Calculated properties

According to r2SCAN meta-GGA, cubic Sn₂Zn (Fm3̄m) has a Zn 3d partial density of states at the Fermi level per eV per Zn atom of 0.011, a Sn 5s partial density of states at the Fermi level per eV per Sn atom of 0.076 and a Sn 5p partial density of states at the Fermi level per eV per Sn atom of 0.35.
At the r²SCAN+U level, olivine FeMgSiO₄ shows a formation energy from the elements of -2.68 eV/atom.
According to r2SCAN meta-GGA, tetragonal InSc₂Sb (I4̄m2) has a ρλ along the worst axis of 32.8 ×10⁻¹⁶ Ω m².
At the r²SCAN+rVV10 shifted to the HSE06 gap level, cubic Na₃SbTe₃ (P2₁3) shows an optical absorption coefficient for vertical transitions at a wavelength of 589 nm of 0.00 per μm and an ideal PCE at 0.5 μm absorber thickness (direct transitions only) of 19.7 %.
At the r²SCAN+rVV10 level, V3Te4Se2 (C2/m) shows a ⟨q_Bader⟩(V) of 1.21 e, a ⟨q_Bader⟩(Te) of -0.49 e and a ⟨q_Bader⟩(Se) of -0.83 e.
According to r²SCAN+U, Zn2CrF6 (P21/c) has a Zn–F nearest-neighbor distance of 1.94 Å and a Cr–F nearest-neighbor distance of 1.98 Å.
According to HSE06 hybrid DFT, monoclinic SnHgFr (Cm) has a calculated energy band gap of 0.00 eV.
According to r²SCAN+rVV10, monoclinic PaIBr₃ (C2/m) has a Pa–Br nearest-neighbor distance of 2.70 Å and a Pa–I nearest-neighbor distance of 3.10 Å.
At the r2SCAN meta-GGA level, tetragonal AuPt₂Ni (P4mm) shows a total magnetic moment per atom of 0.36 μ_B/atom.
At the r2SCAN meta-GGA level, tetragonal GdCs₃F₆ (I4/m) shows a formation energy from the elements of -3.51 eV/atom.
At the r²SCAN+SOC level, orthorhombic KNOF₂ (Pnma) shows an energy separation of the spin-split valence bands of 0.00 meV, a valence-band spin-splitting strength α_v of 0.00 eV Å, an energy separation of the spin-split conduction bands of 0.00 meV and a spin-splitting parameter α of the conduction band of 0.00 eV Å.
According to r²SCAN+U, triclinic MgVO₅P (P1̄) has an elastic modulus c45 of 9.9 GPa, an elastic modulus c46 of 18.4 GPa and an elastic modulus c56 of 21.9 GPa.
At the r2SCAN meta-GGA level, hexagonal Ga₃CoCa₂ (P6₃/mmc) shows a Ca 3d partial density of states at the Fermi level per eV per Ca atom of 0.24, a Co 3d partial density of states at the Fermi level per eV per Co atom of 0.97, a Ga 4s partial density of states at the Fermi level per eV per Ga atom of 0.025 and a Ga 4p partial density of states at the Fermi level per eV per Ga atom of 0.29.
At the r2SCAN meta-GGA level, orthorhombic In₂AuYb (Cmcm) shows an imaginary part of the interband dielectric function at 0.5 eV of 84, an imaginary part of the interband dielectric function at 0.75 eV of 46, an imaginary part of the interband dielectric function at 1 eV of 32, an imaginary part of the interband dielectric function at 1.25 eV of 32, an imaginary part of the interband dielectric function at 1.5 eV of 26 and an imaginary part of the interband dielectric function at 2 eV of 23.
According to r2SCAN meta-GGA, rhombohedral Al₃CuCs₂F₁₂ (R3̄m) has a zz component of the Cs electric-field-gradient tensor in its principal axis system of -0.70 ×10²¹ V/m², a Cs quadrupolar asymmetry parameter η_Q of 0.00, an absolute value of eQV_zz/h at the cesium nucleus of 0.058 MHz, a highest Cs NQR frequency of 0.013 MHz, a zz component of the Cu electric-field-gradient tensor in its principal axis system of 0.57 ×10²¹ V/m² and a Cu quadrupolar asymmetry parameter η_Q of 0.00.
At the HSE06 hybrid DFT level, monoclinic BeRb₄H₆ (Cm) shows a calculated E_g^dir of 4.33 eV and a calculated band-gap energy (incl. SOC) of 4.19 eV.
At the r²SCAN+rVV10 level, Ga2SnSb (I-42d) shows a reflectance (λ = 450 nm) of 35 %, a reflectance (λ = 550 nm) of 29 %, a reflectance (λ = 633 nm) of 30 % and a reflectance (λ = 650 nm) of 29 %.
According to r2SCAN meta-GGA, rhombohedral tribarium tungstate (R3̄) has a B/G ratio of 3.92, a longitudinal elastic wave velocity (v_l) of 4.35 km/s, a sound velocity v_T (shear mode) of 1.90 km/s, an average elastic wave velocity v_m of 2.14 km/s, a Debye temperature of 241 K and a glass limit of κ_lat of 0.65 W/(m K).
According to r²SCAN+rVV10, monoclinic SnIn₃I₅ (C2/c) has a 5s orbital population per In atom (occupied states) of 1.9, an indium 5s band centre (filled states only, valence band top at zero) of -2.93 eV, a 5p orbital population per In atom (occupied states) of 1.1, a 5s orbital population per Sn atom (occupied states) of 2.0, a tin 5s band centre (filled states only, valence band top at zero) of -5.64 eV and a 5p orbital population per Sn atom (occupied states) of 1.7.
In experiments on Cs2PoBr6 (Fm-3m), the density is 4.75 g/cm³ (face-centered cubic). According to r²SCAN+rVV10, Cs2PoBr6 (Fm-3m) has an E_hull of 0.0 meV atom⁻¹, a cohesive energy per atom of 2.76 eV/atom, a ρ of 4.82 g/cm3 and an E_form (SOC) of -1.277 eV/atom.
According to r2SCAN meta-GGA, tetragonal Zn₄Ni₅Cr (P4/mmm) has a modulus of rigidity of 77.4 GPa, a tensile modulus of 201 GPa, a Poisson coefficient of 0.30, a ρ of 8.68 g/cm3, a bulk modulus of elasticity of 168 GPa and a universal anisotropy index (5G_V/G_R + K_V/K_R − 6) of 1.8.
At the r²SCAN+rVV10 level, Ra2MgP2 (Cmc21) shows an average volume per atom of 32.5 A^3/atom.
At the r²SCAN+U level, orthorhombic CaMo₂O₉P₂ (Pnma) shows a formation energy from the elements of -2.57 eV/atom.
At the r2SCAN meta-GGA level, tetragonal Al₃TiSc₄ (P4/mmm) shows a real dielectric function ε_1(633 nm) of -1.3 and a dielectric loss factor ε″ at 633 nm wavelength of 24.